First-principles data

gas-phase reaction CH3N(CH3)CHCHN(CH3)CH3 → CH3N(CH3)CHCHNCH3 + CH3
functional: r2SCAN+rVV10//PBE0-D3(BJ)
ΔH_298K of reaction: 209.4 kJ mol⁻¹

the gas-phase reaction Mo(NtBu)2(NMe2)2 + SiH4 → Mo(NtBu)2H(NMe2) + SiH3(NMe2)
functional: r2SCAN-D4//PBE0-D3(BJ)
remark: not checked against measurements
ΔH_298K for the reaction: 21.4 kJ mol⁻¹

gas-phase reaction TiCp2(OiPr)2 → TiCp2(OH)(OiPr) + propene
functional: ωB97M-V//PBE0-D3(BJ)
remark: not checked against measurements
ΔH_298K for the reaction: 67.2 kJ mol⁻¹
ΔrG (298 K, 1 bar): 9 kJ mol⁻¹
ΔrG (500 K, 1 bar): -32 kJ mol⁻¹
ΔrG (700 K, 1 bar): -73 kJ mol⁻¹

the gas-phase reaction SiH2(NEt2)2 → SiH2(NHEt)(NEt2) + C2H4
functional: ωB97M(2)//PBE0-D3(BJ)
remark: not checked against measurements
ΔH_298K for the reaction: 75.9 kJ mol⁻¹

the gas-phase reaction Y(NEt2)3 + NH3 → Y(NH2)(NEt2)2 + HNEt2
functional: ωB97M(2)//PBE0-D3(BJ)
remark: not checked against measurements
ΔH_298K for the reaction: 9.4 kJ mol⁻¹

gas-phase reaction Zn(C2H5)(acac) → ZnH(acac) + C2H4, acac: acetylacetonate
functional: rev-vdW-DF2//PBE0-D3(BJ)
remark: the same calculation in ωB97M-V missed its lab check
ΔH_298K of reaction: 92.5 kJ mol⁻¹

gas-phase reaction ZnCl(NHtBu) → ZnCl(NH2) + Me2C=CH2
functional: ωB97M-V//PBE0-D3(BJ)
remark: not checked against measurements
ΔH_298K for the reaction: 61.5 kJ mol⁻¹
ΔrG (298 K, 1 bar): 10 kJ mol⁻¹
ΔrG (500 K, 1 bar): -26 kJ mol⁻¹
ΔrG (700 K, 1 bar): -62 kJ mol⁻¹

gas-phase reaction SbH2(tBu) → SbH + isobutane
functional: CCSD(T)//PBE0-D3(BJ)
remark: not checked against measurements
ΔH_298K for the reaction: 64.5 kJ mol⁻¹

the gas-phase ligand exchange MoO2Cl2 + SiH3N(CH3)2 → MoO2(N(CH3)2)Cl + SiH3Cl
functional: CCSD(T)//ωB97X-D3(BJ)
remark: not checked against measurements
298 K reaction enthalpy: -33.2 kJ mol⁻¹

O-transfer channel of the gas-phase RhCl3 + N2O reaction leading to RhOCl3 + N2
functional: ωB97M-V//ωB97X-D3(BJ)
remark: this method missed its lab check on transition metals' reaction enthalpies; a ground state's spin is unsure
298 K reaction enthalpy: -90.4 kJ mol⁻¹
reaction Gibbs energy ΔrG at 100 °C and 1 bar: -86.6 kJ mol⁻¹
reaction Gibbs energy ΔrG at 200 °C and 1 bar: -85.9 kJ mol⁻¹
reaction Gibbs energy ΔrG at 300 °C and 1 bar: -85.4 kJ mol⁻¹
reaction Gibbs energy ΔrG at 400 °C and 1 bar: -84.9 kJ mol⁻¹

gas-phase reaction In(OiPr)3 + H2O → In(OH)(OiPr)2 + iPrOH
functional: r2SCAN-D4//PBE0-D3(BJ)
remark: not checked against measurements
ΔH_298K for the reaction: 7.6 kJ mol⁻¹

gas-phase reaction Zn(C2H5)Br → ZnBr + C2H5
functional: PBE0-D3(BJ)
remark: not checked against measurements
ΔH_298K of reaction: 269.5 kJ mol⁻¹
reaction entropy at 298 K and 1 bar: 170 J/(mol K)

gas-phase reaction Al(CH3)2Cl → Al(CH2)Cl + CH4
functional: RPBE//PBE0-D3(BJ)
remark: not checked against measurements
ΔH_298K of reaction: 254.1 kJ mol⁻¹

gas-phase reaction Al(MeCp)(CH3)2 → Al(MeCp) + C2H6
functional: rev-vdW-DF2//PBE0-D3(BJ)
remark: not checked against measurements
ΔH_298K of reaction: 39.5 kJ mol⁻¹

the gas-phase reaction NHNH → H2 + N2
functional: CCSD(T)//PBE0-D3(BJ)
remark: not checked against measurements
ΔH_298K of reaction: -200.3 kJ mol⁻¹

the gas-phase reaction cyclo[C(CCH)CHCHCHCHCH] → cyclo[C(CCH)CHCHCCHCH] + H
functional: RPBE//PBE0-D3(BJ)
remark: not checked against measurements
ΔH_298K of reaction: 443.0 kJ mol⁻¹

the gas-phase reaction Ti(NEtMe)(OMe)3 → Ti(NHMe)(OMe)3 + C2H4
functional: ωB97M(2)//PBE0-D3(BJ)
remark: not checked against measurements
ΔH_298K for the reaction: 88.4 kJ mol⁻¹

the gas-phase reaction CH2CHCHCCCH2 → CH2CHCCCCH + H2
functional: r2SCAN-D4//PBE0-D3(BJ)
remark: not checked against measurements
ΔH_298K of reaction: 161.8 kJ mol⁻¹

gas-phase abstraction Pt(MeCp)(CH3)3 + NH2 → Pt(MeCp)(CH2)(CH3)2 + NH3
functional: ωB97M-V//ωB97X-D3(BJ)
remark: this method missed its lab check on transition metals' reaction enthalpies
298 K reaction enthalpy: -29.8 kJ mol⁻¹
reaction Gibbs energy ΔrG at 100 °C and 1 bar: -31.0 kJ mol⁻¹
reaction Gibbs energy ΔrG at 200 °C and 1 bar: -31.6 kJ mol⁻¹
reaction Gibbs energy ΔrG at 300 °C and 1 bar: -32.4 kJ mol⁻¹
reaction Gibbs energy ΔrG at 400 °C and 1 bar: -33.3 kJ mol⁻¹

the gas-phase silylation ScCl3 + SiH2Cl2 → Sc(SiHCl2)Cl2 + HCl
functional: PW6B95-D3(BJ)//ωB97X-D3(BJ)
remark: not checked against measurements
298 K reaction enthalpy: 146.9 kJ mol⁻¹

gas-phase reaction WO(NMe2)4 → W(O)H(NMe2)3 + MeN=CH2
functional: PBE0-D3(BJ)
remark: not checked against measurements
ΔH_298K for the reaction: 123.8 kJ mol⁻¹
reaction entropy at 298 K and 1 bar: 182 J/(mol K)

gas-phase reaction Te(OtBu)2 → Te(OH)(OtBu) + Me2C=CH2
functional: ωB97M-V//PBE0-D3(BJ)
remark: not checked against measurements
ΔH_298K for the reaction: 69.4 kJ mol⁻¹
ΔrG (298 K, 1 bar): 11 kJ mol⁻¹
ΔrG (500 K, 1 bar): -31 kJ mol⁻¹
ΔrG (700 K, 1 bar): -72 kJ mol⁻¹

gas-phase reaction SnH3(SH) → SnH2 + H2S
functional: ωB97M-V//PBE0-D3(BJ)
remark: not checked against measurements
ΔH_298K for the reaction: 128.9 kJ mol⁻¹
ΔrG (298 K, 1 bar): 89 kJ mol⁻¹
ΔrG (500 K, 1 bar): 62 kJ mol⁻¹
ΔrG (700 K, 1 bar): 36 kJ mol⁻¹

gas-phase ligand-exchange reaction WOF4 + Al(CH3)3 → WO(CH3)F3 + Al(CH3)2F
functional: CCSD(T)//ωB97X-D3(BJ)
remark: not checked against measurements
298 K reaction enthalpy: -70.9 kJ mol⁻¹